1. monoclinic NiNb7S16 [P2/m]: r2SCAN+rVV10 density 4.42 g/cm³, energy above competing phases 36 meV/atom, cohesive energy 5.34 eV/atom
2. hexagonal Ni9Zn2Ga6Al [P6/mmm]: r²SCAN magnetic moment 0.00 μB/atom
3. orthorhombic Mg2ZnO3 [Cmc2_1]: HSE formation energy -2.32 eV/atom
4. orthorhombic Cm3NbO7 [C222_1]: r²SCAN largest atomic moment 6.43 μB, magnetisation 0.00 T, lead of parallel spins over the best other order -21 meV per magnetic atom
5. monoclinic CsHf8N10 [P2_1/m]: HSE computed band gap 0.00 eV
6. Ru2Ir2Si3As [P21/c]: r²SCAN volume 14.0 Å³/atom
7. trigonal Hf4Ti2TlPbB10 [P3m1]: r²SCAN elongation of the equilibrium shape 1, share of the equilibrium shape on its main form of face 76 %, mean surface energy of the equilibrium shape 0.90 J/m²
8. orthorhombic La4Cu2O4(SO4)Se2 [Ccce]: HSEsol formation energy -2.58 eV/atom
9. monoclinic LaMoO4 [C2/c]: r2SCAN+U density 6.01 g/cm³, energy above competing phases 10 meV/atom
10. triclinic Li2Al2W3TeO16 [P1], neutral missing O atom (v_O), oxygen-rich environment: r²SCAN formation energy 1.93 eV
11. rhombohedral MnTiN2 [R-3m]: r²SCAN volume 9.5 Å³/atom
12. tetragonal TaGa2Al [I4/mmm]: r²SCAN density 9.33 g/cm³, energy above competing phases 66 meV/atom, cohesive energy 4.53 eV/atom, states at Fermi level 0.15 per eV per atom
13. triclinic (SF6)(F2) [P-1], (11-1) facet: r2SCAN+rVV10 surface energy 0.09 J/m2
14. tetragonal KNaNi2Rh2AlSi3 [P4mm]: RPA on RPBE's orbitals, for r2SCAN+rVV10's lowest face surface energy by the RPA 0.19 J/m²
15. Sr4UON4 [I4/m]: r²SCAN density 6.31 g/cm³, energy above competing phases 7 meV/atom, cohesive energy 5.08 eV/atom
16. tetragonal Al2CTe [I-42d]: HSE06 with spin-orbit coupling computed band gap 1.26 eV